DFT results

Y2VRh3 (R-3m); PET-OMAD-S (machine-learned potential); bulk modulus K: 146 GPa
tetragonal cesium thallium niobium telluride CsTl2NbTe4 (I-42m), (100) slab, 12.3 Å slab; HLE16; CBM depth below vacuum: 5.09 eV
HfS2 (Fd-3m), (001) surface, 7.7 Å film; HSE06; calculated minimum direct band gap: 1.639 eV
cubic manganese gold nitride Mn3AuN (Pm-3m), neutral interstitial B atom, periodic cell with 35 atoms; r2SCAN+rVV10 (remark: not the ground state); density of electronic states g(E) within roughly 0.4 eV on either side of the Fermi level: 0.280 states/eV per atom; DOS spin polarization near E_F: -24.91 %; net μ_spin per cell: 74.71 Bohr magnetons; largest local spin magnetic moment μ_spin: 3.491 Bohr magnetons
Ir5Rh4 (I4/mmm), (100) surface, 4.0 Å film; PET-MAD-S 1.6 (machine-learned potential); γ_surf: 2.62 J/m²
monoclinic ordered Ga0.8Al0.2As0.2Sb0.8 (Cm), neutral Sb antisite on the Ga site (site 2 of 4), 30-atom host supercell, chemical potentials taken from the elemental phases; PET-OMAD-S (machine-learned potential); E_f: 1.38 eV
D88 pentavanadium trisilicide, Fe incorporated on the vanadium sublattice (8-fold site), 1 out of 20; r²SCAN; lattice parameter along the a axis: 7.087 Å; unit-cell parameter c: 4.799 Å; mean dopant–neighbour distance over the 8 closest atoms: 2.436 Å; relative change in mean atomic volume: 0.041 %
monoclinic Pb2SeO4F2 (C2/c); HSE06; calculated minimum direct band gap: 4.995 eV
Sc4GeO8 (C2/m), (100) surface, 5.0 Å film; HSE06; calculated band-gap energy: 4.20 eV
TiNbWAl (F-43m); PBEsol; heat of formation: -0.18 eV/atom
orthorhombic CsPbCl3 (Pnma); HSE06; calculated largest energy gap near the Fermi level: 3.225 eV; calculated energy of the lowest unoccupied state relative to the highest occupied state: 3.225 eV
MoAu5 (Amm2); r²SCAN; calculated band-gap energy: 0.00 eV
Sr2MgBi2 (Cmc21); PBEsol; calculated band-gap energy: 0.51 eV
Ga3AlAs3Sb (R3m), (11-20) surface, 6.1 Å film; SevenNet-0 (machine-learned potential); γ_surf: 0.48 J/m²
trigonal beryllium zinc telluride BeZnTe2 (P3m1), neutral Te antisite on the Zn site, 36-atom host supercell, chemical potentials taken from the elemental phases; LDA (remark: doubtful: it includes the strain energy of another functional's geometry); E_f: 2.65 eV
IrPdPtAgO6 (R3); r²SCAN; bulk modulus K: 181 GPa
orthorhombic Rh2AgZn3 intermetallic (Cmmm), neutral vacancy on the Ag sublattice, 24-atom host supercell, chemical potentials taken from the elemental phases; PET-OMAD-S (machine-learned potential); E_f: 0.56 eV
RbScTl2Cl6 (R3), Ni substituting for Tl (site 1 of 2), 1 in 6; HSE06; calculated energy of the lowest unoccupied state relative to the highest occupied state: 2.803 eV; net μ_spin per cell: 1 Bohr magnetons; largest local spin magnetic moment μ_spin: 0.962 Bohr magnetons
orthorhombic Ni2InSn intermetallic (Pmm2), neutral Sn antisite on the In site (next to 1 In, 6 Ni and 2 Sn), 24-atom host supercell, chemical potentials taken from the elemental phases; SevenNet-0 (machine-learned potential); E_f: -0.21 eV
triclinic cobalt nickel boride CoNi2B (P1); HSE06; magnetic moment per atom: 0.69 Bohr magnetons per atom
rock-salt titanium mononitride; r2SCAN+D3(BJ)-ATM; density of electronic states g(E) within roughly 0.4 eV on either side of the Fermi level: 0.405 states/eV per atom
rhombohedral ZnAlSbTe (R3m), (11-20) slab, 4.3 Å slab; HSE06; ionization energy: 5.72 eV
monoclinic ZrH2S2 (C2/m); r2SCAN+D3(BJ); bulk modulus K: 19 GPa
InSnTe, Sb substituting for Sn in a sheet, 1 in 8; PBEsol; workfunction: 4.14 eV